Within transition-state theory on rev-vdW-DF2//r2SCAN+rVV10, the reaction Si(OH)(OtBu)3 → C12H27O4Si* + H* (by O-H scission, opening one of the surface's Si-O bonds; Si(OH)(OtBu)3 = tris(tert-butoxy)(hydroxy)silane) on a-SiO2 (4.1 OH/nm²) (1.45 nm² cell, gas at 10 Pa) (remark: this method missed its lab check on sticking probabilities; one patch of a glass that a learned potential made; the product can fall back, so it assumes a further step that takes 1 s; the slab has a lower form) is found to have a log10(net TOF / s⁻¹) at 150 °C, without competing reactions of -1.9, a log10(net TOF / s⁻¹) at 250 °C, without competing reactions of -4.0, a log10(net TOF / s⁻¹) at 350 °C, without competing reactions of -6.0 and a log10(net TOF / s⁻¹) at 450 °C, without competing reactions of -7.4.
The reaction [CHO2]* + Mo(CO)6 → [CHO2]Mo(CO)5* + CO at a full inhibitor layer of HCOOH (bound by HCOOH + NH2* → CHO2* + NH3; 4.3 per nm²), less one molecule per cell, on amorphous Si3N4 with 4.3 NH2 and 4.3 NH per nm² (1.16 nm² cell, gas at 10 Pa) was studied in transition-state theory on HSE06-D3(BJ)//r2SCAN+rVV10 (remark: not checked against measurements; its edge-sharing tetrahedra may be unusually reactive; one patch of a glass that a learned potential made; the slab has a lower form; with estimated vibrations), where its log10(net TOF / s⁻¹) at 150 °C, without competing reactions equals -7.2, its log10(net TOF / s⁻¹) at 250 °C, without competing reactions equals -5.7 and its log10(net TOF / s⁻¹) at 350 °C, without competing reactions equals -4.7.